Simulation summary

CaIrO4 (010) [No. 14], 5.1 Å film by MACE-MPA-0 (machine-learned potential) → surface energy per unit area 0.7 J/m2
KAsF6 [C2/m], (010) surface, 11.5 Å film by r2SCAN meta-GGA → surface energy per unit area 0.1 J/m2
BaPtAl2 [Cmcm], neutral Ba vacancy, 32-atom cell, from the pure elements by HSE06 hybrid DFT (remark: doubtful: it includes the strain energy of another functional's geometry) → defect formation enthalpy ΔH_f 2.4 eV
ordered NaCl0.8Br0.2 (110) [No. 12], 11.4 Å film by DFT-LDA (remark: doubtful: it includes the strain energy of another functional's geometry) → surface energy per unit area 0.4 J/m2
Co2PtNi2, slab cut parallel to the (10-11) plane, about 9 Å thick (on the ordered crystal's own axes), with Fe for the outermost Co by HSE06 hybrid DFT → magnetization M 1.3 μB/atom
Ag2CdSiS2Se2 [Fmm2], (110) surface, 8.5 Å film by PBEsol+D3 → electron affinity (EA) 5.2 eV
TiTaNiAu (110) [No. 99], 6.7 Å film by HSE06 hybrid DFT → calculated VBM–CBM gap 0.0 eV
CaMgPt2Al2 (10-10) [No. 164], 7.6 Å film by MACE-MPA-0 (machine-learned potential) → surface energy per unit area 1.4 J/m2
LaCoNiP2, (100) film, about 8 Å thick, with Y for the outermost La by BLYP → E_vac − E_F 3.6 eV
ε-FeSi [P213] by DFT-LDA → calculated energy gap between occupied and unoccupied states 0.130 eV
CdZn2SeTe2 (100) [No. 119], 10.7 Å film by PET-OMat-S (machine-learned potential) → surface energy per unit area 0.2 J/m2
LaPdZn2Si [Imm2], In substituting for Si, 20% In by rev-vdW-DF2 → DOS near E_F (about ±0.4 eV) 0.512 states/eV per atom
NbPtS2Se2 [No. 6], isolated sheet, 3 layers by HSE06+D3(BJ) (remark: doubtful) → E_vac − E_F 5.1 eV
Mn2Fe3Pt2Ni3 [P4mm], (110) surface, 3.7 Å film by HSE06 hybrid DFT (remark: not the ground state) → E_vac − E_F 4.3 eV
SrLa7 [Immm] by DFT (PBEsol) → bulk modulus K 24 GPa
PtSiS3 [C2/m] by HSE06 hybrid DFT → median optical transition energy E_med 7.000 eV
TaSn2 (0001) [No. 180], 4.9 Å film by r2SCAN meta-GGA → DOS near E_F (about ±0.2 eV) 0.763 states/eV per atom
Ca4LaY3Te7S [C2/m], middle pair by r2SCAN+SOC → DOS near E_F (about ±0.4 eV) 0.437 states/eV per atom
YScAs (100) [No. 129], 10.2 Å film by MS-PBEl (remark: doubtful: it includes the strain energy of another functional's geometry) → surface energy per unit area 1.1 J/m2
Pb5GeSe6 [No. 189] by HSE06 hybrid DFT → calculated VBM–CBM gap 0.4 eV
BaAuIn3 [No. 107] by HSE06 hybrid DFT → DOS near E_F (about ±0.2 eV) 0.350 states/eV per atom
ordered Ba0.5Ca0.5N2 [No. 5] by MGGAC → DOS near E_F (about ±0.4 eV) 0.467 states/eV per atom
IrRh2Zn (100) [No. 139], 7.6 Å film by r2SCAN meta-GGA → mean NN distance 2.597 Å, distance between the top and bottom atomic planes of the slab 5.774 Å, minimum nearest-neighbour distance 2.555 Å
Cu3Zn (111) [No. 221], 6.3 Å film by HSE06 hybrid DFT (remark: doubtful: the k-mesh, or the interpolation on it, may be too coarse) → DOS near E_F (about ±0.2 eV) 0.266 states/eV per atom
YMoO3 (100) [No. 62], 11.8 Å film by PET-OMat-S (machine-learned potential) (remark: not the ground state) → surface energy per unit area 1.4 J/m2
Sn4GeS5Se5 [Cm] by HISS+SOC → calculated minimum direct band gap 1.566 eV, hole effective mass m_h* harmonically averaged over directions 0.469 mₑ
Pt2CuAl [No. 123], silicon-for-aluminum substitution (SiAl), 1 in 8 by r2SCAN meta-GGA → energy of substitution 1.3 eV
Zr2Ag3 [P4/nmm] by PET-OMat-S (machine-learned potential) → C44 59.99 GPa, Poisson's ratio (Hill) 0.331
Pb5Cd2Se2Te5 [No. 8], arsenic-for-tellurium substitution (AsTe) (site 4 of 5), 1 in 15 by r2SCAN meta-GGA (remark: doubtful: the cells may differ in a second way, such as a distortion that only some of them made, so their differences needn't come from the stated change) → lattice parameter a 7.903 Å, cell parameter along the b axis 4.363 Å, relative change in mean atomic volume 0.892 %
Nb3W4Mo4 (110) [No. 12], 8.9 Å film by r2SCAN meta-GGA → surface energy per unit area 3.2 J/m2
Ba3Ru2NiO9 [P-3m1], Fe substituting for Ru, 1 in 4 by r2SCAN meta-GGA (remark: not the ground state) → lattice parameter a 5.645 Å, lattice constant c 6.923 Å, doped-site bond distance d_avg, averaged over the 6 nearest neighbours 1.921 Å, relative change in mean atomic volume -1.738 %
Nb2VW [No. 123], neutral niobium vacancy (Vac_Nb), 32-atom cell, from the pure elements by r2SCAN+SOC (remark: not the ground state; doubtful: it includes the strain energy of another functional's geometry) → defect formation enthalpy ΔH_f 4.1 eV